Computed values

Crystal & System & Method & Remark & Result \\
\hline
hydroxylated monoclinic HfO2(-111), with 2.3 terminal OH and 2.3 bridging OH per nm² & band of the antisymmetric Hf-O stretch of O bonded to three Hf (mixed with the antisymmetric Hf-O stretch of O bonded to two Hf; skeletal bend at Hf bonded to seven O; one mode per cell) at the reacting site after the step O-H* + O-Hf(OH)3* → (O)2Hf(OH)2* + H2O (earlier: HfCl4 binds at O-H and loses Cl as HCl, then H2O replaces the grafted group's Cl with OH, releasing HCl (three times)), 1.3 nm² cell & r2SCAN+rVV10 & such values missed their lab check in r2SCAN+rVV10; the product may have lower forms & harmonic frequency 840 1/cm; harmonic frequency of the deuterated isotopologue (D replacing H) 830 1/cm \\
OH-terminated amorphous InGaZnO₄ (6.9 OH nm⁻²) & band of the bend of OH bonded to two Zn (mixed with the bend of OH bonded to Ga; bend of OH bonded to Al and In; the higher in wavenumber of 2 such; one mode per cell) at the reacting site before the step O-H* + O-AlCl2* → (O)2AlCl* + HCl (earlier: AlCl3 monomer binds at O-H and loses Cl as HCl), A_cell = 1.2 nm² & PBEsol & such values missed their lab check in r2SCAN+rVV10; one small patch, and a learned potential made the glass; other bonds also changed, which the equation doesn't show & harmonic frequency 894 1/cm \\
H-covered Si(001)-2×1 & band of the bend of SiH bonded to two Si and Sn (the lower in wavenumber of 2 such; one mode per cell) at the reacting site after the step H* + H* → H2(g) (at neighbouring atoms of two dimers in one row (Si-H and Sn-H)), 2.4 nm² cell & PBEsol & the product may have lower forms & harmonic frequency 553 1/cm \\
β-phase Si₃N₄ (0001) surface with areal densities of 6.0 NH₂/nm² and 6.0 NH/nm² & band of the N-H stretch of hydrogen-bonded NH2 bonded to Hf and Si (the lower in wavenumber of 2 such; one mode per cell) at the reacting site before the step N-HfCl2(NH2)* + NH3 → N-HfCl(NH2)2* + HCl (earlier: HfCl4 binds at N-H and loses Cl as HCl, then NH3 replaces the grafted group's Cl with NH2, releasing HCl), A_cell = 1.5 nm² & r2SCAN+rVV10 & such values missed their lab check in r2SCAN+rVV10 & harmonic frequency 3195 1/cm; harmonic frequency of the deuterated isotopologue (D replacing H) 2322 1/cm \\
(101)-oriented alpha-cristobalite SiO₂ with 4.9 Q3 Si-OH surface sites per nm² & band of the Y-O stretch of OH bonded to Y (one mode per cell) at the reacting site before the step Y-O-H* + HfCl4 → Y-O-HfCl3* + HCl (earlier: YCp3 binds at O-H and loses Cp as CpH, then H2O replaces the grafted group's Cp with OH, releasing CpH (twice)), A_cell = 1.6 nm² & PBEsol & such values missed their lab check in r2SCAN+rVV10; one OH had gained or lost an atom beforehand, which the equation doesn't show; less sure, as it couples to atoms that were held & harmonic frequency 607 1/cm \\
bare Ru(0001) & band of the skeletal bend at C bonded to O, two Ru and W (mixed with the skeletal bend at Ru bonded to C, O and 9 Ru; the 3rd highest in wavenumber of 3 such; one mode per cell) at the reacting site before the step W(CO)5* → W(CO)4* + CO* (earlier: W(CO)6 dissociates at its bond to CO), 1.0 nm² cell & PBEsol & such values missed their lab check in r2SCAN+rVV10 & harmonic frequency 381 1/cm \\
hydroxylated α-Al2O3(0001), with 15.3 bridging OH per nm² & band of the bend of CH bonded to two C and Ru (mixed with the C-C stretch of CH bonded to two C and Ru; the highest in wavenumber of 5 such; 2 modes per cell) at the reacting site after the step O-H* + RuCp2 → O-Ru(C5H5)* + CpH, 1.4 nm² cell & rev-vdW-DF2 & such values missed their lab check in r2SCAN+rVV10; the product may have lower forms & harmonic band position averaged over modes with intensities as weights 1373 1/cm \\
aluminum arsenide (AlAs) & oxygen at the arsenic position (O_As), charge +1, C3v symmetry, local vibrational mode: the highest of 5, 2-fold degenerate & HSE06 at r2SCAN's lattice & the structure may be metastable in r2SCAN & harmonic wavenumber for a supercell of 64 lattice sites with single-k-point sampling 452 1/cm \\